Simulation summary

r2SCAN predicts that diffusion of Pd along the Cu(111)–β-Si3N4(0001) coincidence boundary (matched at 9:1 surface cells, rotated by 0°, Si3N4 strained by -0.3% and -0.3%) (remark: this method missed its lab check; an idealized interface) has an energy barrier for migration along [-101] of the pair formed by Pd on a Cu site and a Cu vacancy of 1.15 eV and an energy barrier for migration along [1-21] of the pair formed by Pd on a Cu site and a Cu vacancy of 1.15 eV.